Computed values

Ag2MgHgF6 (R3, rhombohedral), on the lattice of Na2MgHgF6 by DFT-r2SCAN (remark: without LO-TO splitting) → highest zone-center phonon frequency 520 cm⁻¹
HfSnO4 (Cmmm, orthorhombic) by DFT-PBEsol (remark: without LO-TO splitting) → highest zone-center phonon frequency 762 cm⁻¹
ZnScAlSSe3 (P1, triclinic) by SevenNet-l3i5 (machine-learned potential) (remark: without LO-TO splitting) → highest zone-center phonon frequency 399 cm⁻¹
MoSi (P213, cubic) by DFT-PBEsol (remark: without LO-TO splitting) → highest zone-center phonon frequency 441 cm⁻¹
A15 V3Si by DFT-PBEsol (remark: doubtful: the cell's symmetry or starting geometry may have kept it from a lower structure; without LO-TO splitting) → highest zone-center phonon frequency 353 cm⁻¹
LiAgB2Se4 (I-4, tetragonal) by DFT-r2SCAN (remark: without LO-TO splitting) → highest zone-center phonon frequency 592 cm⁻¹
CaMgZn2Al (I-4m2, tetragonal), -1.5% biaxial strain in the (001) plane by SOGGA (remark: without LO-TO splitting) → highest zone-center phonon frequency 291 cm⁻¹
RbTaSCl4 (C2, monoclinic), -1% biaxial strain in the (010) plane by DFT-PBEsol (remark: without LO-TO splitting) → highest zone-center phonon frequency 466 cm⁻¹
Cd3Zn2S4Se (R3m), -1% uniaxial strain along [11-20] by Stillinger-Weber (force field) (remark: without LO-TO splitting) → highest zone-center phonon frequency 445 cm⁻¹
MgCaO2 (R-3m), -0.8% biaxial strain in the (0001) plane by DFT-PBEsol (remark: without LO-TO splitting) → highest zone-center phonon frequency 518 cm⁻¹
HfTiZnIn (P4mm, tetragonal) by DFT-HSE06 (remark: without LO-TO splitting) → highest zone-center phonon frequency 218 cm⁻¹
TiNb3B4 (Cm, monoclinic) by PET-OMat-S (machine-learned potential) (remark: without LO-TO splitting) → highest zone-center phonon frequency 642 cm⁻¹
CdZn3S3Te (P3m1, trigonal) by DFT-PBEsol (remark: without LO-TO splitting) → highest zone-center phonon frequency 331 cm⁻¹
YNi4Cu (F-43m, cubic) by DFT (LDA) (remark: without LO-TO splitting) → highest zone-center phonon frequency 372 cm⁻¹
Ca6S5 (C2/m, monoclinic) by DFT-PBEsol (remark: without LO-TO splitting) → highest zone-center phonon frequency 264 cm⁻¹
TiNi2Al (P63/mmc) by SevenNet-0 (machine-learned potential) (remark: without LO-TO splitting) → highest zone-center phonon frequency 325 cm⁻¹
NbSe2Br2 (P-1, triclinic) by r2SCAN+D3(BJ) (remark: without LO-TO splitting) → highest zone-center phonon frequency 348 cm⁻¹
Cs4BeSb2 (R-3m, rhombohedral) by DFT-r2SCAN (remark: without LO-TO splitting) → highest zone-center phonon frequency 708 cm⁻¹
InGaAl4N3P3 (Cm, monoclinic) by SevenNet-l3i5 (machine-learned potential) (remark: without LO-TO splitting) → highest zone-center phonon frequency 616 cm⁻¹
La2YAlO6 (R-3, rhombohedral) by DFT-PBEsol (remark: without LO-TO splitting) → highest zone-center phonon frequency 678 cm⁻¹
AgYTe2 (R3m, rhombohedral) by DFT-PBEsol (remark: without LO-TO splitting) → highest zone-center phonon frequency 215 cm⁻¹
Pd2GaSi (P4/mmm, tetragonal) by DFT-PBEsol (remark: without LO-TO splitting) → highest zone-center phonon frequency 274 cm⁻¹
Sn2HfSiO8 (Cmmm, orthorhombic) by DFT-r2SCAN (remark: without LO-TO splitting) → highest zone-center phonon frequency 822 cm⁻¹
Ta2W2Nb (I4mm) by DFT-PBEsol (remark: without LO-TO splitting) → highest zone-center phonon frequency 228 cm⁻¹